Simulation summary

r²SCAN molecular dynamics gives the recoil ejection of HfCl3 from the surface of m-HfO₂(1̄11) (bare, then O exchanged for 2 Cl, 5.3/nm²) (COM kick to HfCl₃ along the outward normal, 3 Hf-Cl bonds to slab, group's Hf at depth 1.59 Å from topmost atom, A_cell = 1.31 nm², T = 0 K) (remark: not checked against measurements) a residual outward E_trans of escaped HfCl₄ (est., E_recoil = 1.787 eV) of 0.02 eV, a residual outward E_trans of escaped HfCl₄ (est., E_recoil = 2.399 eV) of 0.35 eV, a residual outward E_trans of escaped HfCl₄ (est., E_recoil = 3.314 eV) of 0.75 eV, a residual outward E_trans of escaped HfCl₄ (est., E_recoil = 5.523 eV) of 2.22 eV and a residual outward E_trans of escaped HfCl₄ (est., E_recoil = 9.205 eV) of 4.86 eV.